## Cmcm CaSO4(001) on I41/amd ZrSiO4(100)
r2SCAN+rVV10 results
separation work: 0.635 J m⁻²
shortest distance across the interface: 2.31 Å
interfacial dipole energy: 0.113 eV

## Nb₆C₅(111̄) deposited on InP(110)
r2SCAN+rVV10 results
shortest distance across the interface: 2.49 Å
interfacial dipole energy: -1.10 eV